PBEsol run on B1-phase GaN with Gd occupying 8.33% of cation sites, σ = 0, single SQS configuration, Ga44Gd4N48 (remark: the same calculation in r2SCAN+rVV10 missed its lab check) finished: energy relative to the wurtzite phase = 723.7 meV per formula unit
r2SCAN run on rock salt AlN with Mg on 8.33% of the cation sites and Si on 8.33% of the cation sites, stress-free, one quasi-random Al40Mg4Si4N48 cell (remark: the same calculation in r2SCAN+rVV10 missed its lab check) finished: energy relative to the wurtzite phase = 334.1 meV per formula unit
PBEsol run on zincblende Al0.75Sc0.25N with 6.25% Hf and 2.08% charge-compensating vacancies on the cation sublattice, σ = 0, single SQS configuration, Al32Sc12Hf3N48 (remark: not checked against measurements) finished: energy relative to the wurtzite phase = 128.1 meV per formula unit
r2SCAN run on Ca/Ge co-doped rocksalt AlN with 12.5% Ca and 12.5% Ge on the cation sites, σ = 0, single SQS configuration, Al36Ca6Ge6N48 (remark: the same calculation in r2SCAN+rVV10 missed its lab check) finished: energy relative to the wurtzite phase = 447.5 meV per formula unit
LDA run on cubic zincblende GaN having O on 12.5% of its anion sites and compensating vacancies on 4.17% of its cation sites, σ = 0, Ga46N42O6 supercell (remark: not checked against measurements) finished: energy relative to the wurtzite phase = 20.0 meV per formula unit
HSE06 on r2SCAN+rVV10 geometries run on B3-type Al0.75Sc0.25N with B at 4.17% cation-site occupancy, σ = 0, single SQS configuration, Al34Sc12B2N48 (remark: not checked against measurements) finished: energy relative to the wurtzite phase = 96.1 meV per formula unit
PBEsol run on rock salt Al0.83Sc0.17N with Ga on 8.33% of the cation sites, stress-free, one quasi-random Al36Sc8Ga4N48 cell (remark: the same calculation in r2SCAN+rVV10 missed its lab check) finished: energy relative to the wurtzite phase = 172.3 meV per formula unit
HSE06 on r2SCAN+rVV10 geometries run on rock salt AlN with Zn on 8.33% of the cation sites and Ta on 4.17% of the cation sites, stress-free, one quasi-random Al42Zn4Ta2N48 cell (remark: the same calculation in r2SCAN+rVV10 missed its lab check) finished: energy relative to the wurtzite phase = 327.3 meV per formula unit
PBEsol run on layered hexagonal (held flat) Al0.75Sc0.25N with Ga on 16.7% of the cation sites, stress-free, one quasi-random Al28Sc12Ga8N48 cell (remark: not checked against measurements) finished: energy relative to the wurtzite phase = 130.7 meV per formula unit
r2SCAN+rVV10 run on layered hexagonal (held flat) AlN with Sc on 41.7% of the cation sites, with the dopants filling adjacent basal planes in turn, stress-free, Al28Sc20N48 cell (remark: not checked against measurements) finished: energy relative to the wurtzite phase = 7.4 meV per formula unit
LDA run on zincblende Zn0.67Mg0.33O with 4.17% Y and 2.08% charge-compensating vacancies on the cation sublattice, σ = 0, single SQS configuration, Zn29Mg16Y2O48 (remark: not checked against measurements) finished: energy relative to the wurtzite phase = 39.7 meV per formula unit
r2SCAN run on sphalerite-type Al0.67Sc0.33N with 8.33% Ca occupancy of the cation sites and 8.33% O occupancy of the anion sites, σ = 0, single SQS configuration, Al28Sc16Ca4N44O4 (remark: not checked against measurements) finished: energy relative to the wurtzite phase = 138.3 meV per formula unit